With DFT-PBEsol, we obtain for MgCdIn4O8 in F-43m, #216 a bulk modulus B0 of 140 GPa. With DFT-HSE06, we obtain for NbNi3 in Pm-3n, #223 (remark: doubtful: the cell is unstable against strain in DFT) a bulk modulus B0 of 223 GPa. Calculations on La2Al3Si in Pmm2, #25 with DFT-PBEsol yield a bulk modulus B0 of 73 GPa. With DFT-PBEsol, we obtain for Cs2SiCl5I in I4mm, #107 a bulk modulus B0 of 11 GPa. With DFT-PBEsol, we obtain for Hg5S4Te in I-4m2, #119 a bulk modulus B0 of 56 GPa. With DFT-r2SCAN, we obtain for AgHg2InTe4 in I-42m a bulk modulus B0 of 41 GPa. Calculations on Cu2TiAs2 in P-3m1, #164 with DFT-HSE06 yield a bulk modulus B0 of 115 GPa. Calculations on AgIn3As2Se2 in P-4m2, #115 with DFT-r2SCAN yield a bulk modulus B0 of 54 GPa. Calculations on CoNi3Pd2 in P3m1, #156 with DFT-PBEsol yield a bulk modulus B0 of 217 GPa. With DFT-HSE06, we obtain for V5Pt in Cmmm, #65 a bulk modulus B0 of 239 GPa. With PET-OMAD-S+D3(BJ) (machine-learned potential), we obtain for BeZn2CdSe4 in P-42m, #111 a bulk modulus B0 of 67 GPa. Calculations on BaSrAgZn in R3m with DFT-PBEsol yield a bulk modulus B0 of 19 GPa. With DFT-r2SCAN, we obtain for CrCu5 in Cmmm, #65 (remark: not the ground state) a bulk modulus B0 of 143 GPa. Calculations on Cd2HgZnS4 in Cm with DFT-PBEsol yield a bulk modulus B0 of 64 GPa. With DFT-PBEsol, we obtain for SrRuRhSi2 in I-4m2 a bulk modulus B0 of 101 GPa. With MACE-MPA-0 (machine-learned potential), we obtain for RbCd4P2As in R-3m, #166 a bulk modulus B0 of 37 GPa. Calculations on AuSnBi in F-43m, #216 with PET-OMat-S (machine-learned potential) yield a bulk modulus B0 of 70 GPa. With DFT-PBEsol, we obtain for Be3CdSeTe3 in R3m, #160 a bulk modulus B0 of 55 GPa. Calculations on BaSrCa2O4 in P4/mmm with SevenNet-0 (machine-learned potential) yield a bulk modulus B0 of 89 GPa. With DFT-r2SCAN, we obtain for TiV2MoN4 in P3m1, #156 a bulk modulus B0 of 334 GPa. Calculations on NaScS2 in P-3m1, #164 with DFT-PBEsol yield a bulk modulus B0 of 55 GPa. Calculations on YAuSi in P-6m2, #187 with DFT-r2SCAN (remark: doubtful: it relaxed to a cell whose proportions differ from the given one's by over 8%) yield a bulk modulus B0 of 105 GPa. With DFT-PBEsol, we obtain for Zr4Ag3In in P4/mmm, #123 a bulk modulus B0 of 112 GPa. Calculations on K2Au2Se3S in Amm2 with DFT-PBEsol yield a bulk modulus B0 of 24 GPa. With GFN1-xTB (tight binding), we obtain for Ge3C in P3m1, #156 a bulk modulus B0 of 95 GPa. Calculations on In2GaNAs2 in P3m1 with SevenNet-l3i5 (machine-learned potential) yield a bulk modulus B0 of 54 GPa. Calculations on CaMgC3 in Pmn21 with PET-OMat-S (machine-learned potential) yield a bulk modulus B0 of 67 GPa. Calculations on Al2CO in R-3m with DFT-PBEsol yield a bulk modulus B0 of 195 GPa. Calculations on GaAlSTeSe in P1, #1 with PET-OMat-S (machine-learned potential) yield a bulk modulus B0 of 24 GPa. Calculations on K2Rb2SeSO6 in P3m1, #156 with SevenNet-0 (machine-learned potential) yield a bulk modulus B0 of 22 GPa. Calculations on InGa4As4Bi in Imm2, #44 with PET-MAD-S 1.6 (machine-learned potential) yield a bulk modulus B0 of 56 GPa. With PET-OMAD-S+D3(BJ) (machine-learned potential), we obtain for GeHfO4 in Cmmm a bulk modulus B0 of 230 GPa. Measurements on GeHfO4 (I41/a) find a bulk modulus of 242 GPa.